Formula & Symmetry & Case & Functional & Electron affinity (EA) [eV] \\
\hline
trigonal PbCdSnS3 & No. 156 & (11-20) surface plane, 6.0 Å film & MS0 & 4.2 \\
rhombohedral Mg2Cd3STe4 & No. 160 & (11-20) surface plane, 6.7 Å film & HSE06 hybrid DFT & 3.3 \\